Crystal  Space group  Functional  Remark  Result
hexagonal Sc₂NiAl₃  P6₃/mmc  r2SCAN  -  interband contribution to ε2 at 3 eV 14; interband contribution to ε2 at 5 eV 11
rhombohedral Rb₂LiPbF₆  R-3m  r2SCAN  -  4p-projected electron count per Rb site in the occupied bands 6.0; Rb 4p-band center vs. VBM (occupied states) -8.99 eV; 6s-projected electron count per Pb site in the occupied bands 1.3; Pb 6s-band center vs. VBM (occupied states) -5.64 eV; 6p-projected electron count per Pb site in the occupied bands 0.7; Pb 6p-band center vs. VBM (occupied states) -4.19 eV
orthorhombic LiBaTmTe₃  Cmcm  HSE06  4f levels left out  calculated minimum direct energy gap 1.75 eV; calculated band gap with SOC 1.27 eV; calculated minimum vertical band gap in the presence of SOC 1.61 eV
RbBiNb2O7  Pmc21  r2SCAN  -  electric field gradient Vzz at Rb -1.19 ×10²¹ V/m²; electric field gradient asymmetry η at the rubidium nucleus 0.89; Rb quadrupolar coupling constant CQ (absolute value) 3.84 MHz; highest-frequency Rb NQR line 2.16 MHz; electric field gradient Vzz at Bi 37.9 ×10²¹ V/m²; electric field gradient asymmetry η at the bismuth nucleus 0.84
tetragonal HfTiPdCu  P4mm  r2SCAN  -  heat of formation -0.38 eV atom⁻¹
hexagonal Ni₂Al₅  P6₃/mmc  r2SCAN  -  orbital-resolved DOS at EF for Ni 3d (eV⁻¹ per Ni atom) 0.44; orbital-resolved DOS at EF for Al 3p (eV⁻¹ per Al atom) 0.23
monoclinic Er₂Cr₂C₃  C2/m  r2SCAN  -  plasma frequency 2.19 eV; r.m.s. Fermi speed 2.61 ×10⁵ m/s; bulk resistivity × electron mean free path 27.5 ×10⁻¹⁶ Ω m²; minimum plasma energy ħω_p 1.53 eV; maximum plasma frequency 3.02 eV; resistivity–mean free path product along the best axis 14.8 ×10⁻¹⁶ Ω m²
CaMg2Au2Zn2  R-3m  r2SCAN  -  Fermi-level DOS including spin-orbit effects 0.44 per eV per atom
monoclinic SrCaSiS₄  P2₁/m  r2SCAN  -  ρ_calc 2.86 g/cm3
BaSrAgZn  Amm2  r2SCAN  -  ρλ product along the least favorable axis 39.0 ×10⁻¹⁶ Ω m²
monoclinic Hf₃TaSb  C2/m  r2SCAN  -  mean imaginary dielectric constant ε₂ due to interband transitions at wavelengths of 800 to 2500 nm 36
tetragonal YAu₄  I4/m  r2SCAN  metallic, and in good metals electrons carry most of the heat  B/G ratio 4.51; longitudinal speed of sound 3.25 km s⁻¹; speed of sound (transverse waves) 1.35 km s⁻¹; average acoustic velocity 1.52 km s⁻¹; Debye temperature 169 K; κph,min 0.46 W/(m·K)
orthorhombic YTi₂  Cmcm  r2SCAN  -  4d-projected electron count per Y site in the occupied bands 2.2; centroid of the occupied Y 4d PDOS (EF = 0) -1.26 eV; 3d-projected electron count per Ti site in the occupied bands 2.9; centroid of the occupied Ti 3d PDOS (EF = 0) -0.99 eV
rhombohedral Eu₃Zn₂Sb₃O₁₄  R-3m  r²SCAN shifted to the HSE06 gap  -  long-wavelength refractive index 1.95; ε_inf 3.82; index of refraction at 589 nm 2.01; zero-frequency electronic birefringence Δn(0) 0.001; Δn(589 nm) 0.007; constringence 21
Ba3MnTi2O8  P-3m1  HSE06  -  calculated bandgap 4.45 eV
rhombohedral Sr₂Ni₅Zn₁₂  R-3m  r2SCAN  -  R at λ = 450 nm 55 %; R at λ = 550 nm 54 %; R at λ = 633 nm 60 %; R at λ = 650 nm 61 %
RbCeSeS  R3m  r²SCAN+rVV10  -  shortest Ce–S distance 2.89 Å; shortest Ce–Se distance 2.99 Å; shortest Rb–S distance 3.38 Å
trigonal BaVSbO₆  P-31c  r2SCAN  -  average net Bader charge per Ba atom 1.72 e; average net Bader charge per V atom 2.38 e; average net Bader charge per Sb atom 3.05 e; average net Bader charge per O atom -1.19 e
monoclinic SrSnSi  C2/m  r2SCAN  -  plasma frequency 1.66 eV; r.m.s. Fermi speed 4.58 ×10⁵ m/s; bulk resistivity × electron mean free path 87.7 ×10⁻¹⁶ Ω m²; minimum plasma energy ħω_p 1.24 eV; maximum plasma frequency 2.17 eV; resistivity–mean free path product along the best axis 58.0 ×10⁻¹⁶ Ω m²
tetragonal CaTiPt₂  P4/mmm  r2SCAN  -  volume-normalized absorption cross section of a small nanosphere in water (400–700 nm) 20 μm²/μm³; volume-normalized absorption cross section of a small nanosphere in water (700–1350 nm) 4.9 μm²/μm³
LaAc2P3  Immm  r²SCAN+rVV10  -  hole effective mass along b 0.40 m_e; hole effective mass along the a axis 0.41 m_e; c-axis hole mass mh,c 0.43 m_e
Au2Ga2Sn  P63/mmc  r2SCAN  -  plasma frequency 6.54 eV; r.m.s. Fermi speed 10.7 ×10⁵ m/s; bulk resistivity × electron mean free path 12.7 ×10⁻¹⁶ Ω m²; minimum plasma energy ħω_p 4.79 eV; maximum plasma frequency 7.26 eV; resistivity–mean free path product along the best axis 10.3 ×10⁻¹⁶ Ω m²
Ca6AgZn5  Cmmm  r2SCAN  -  DOS(EF) 0.63 per eV per atom
tetragonal CoNi₂Pt  I-4m2  r2SCAN  -  Bader volume averaged over Co sites 10.1 Å3; Bader volume averaged over Ni sites 10.4 Å3; Bader volume averaged over Pt sites 16.9 Å3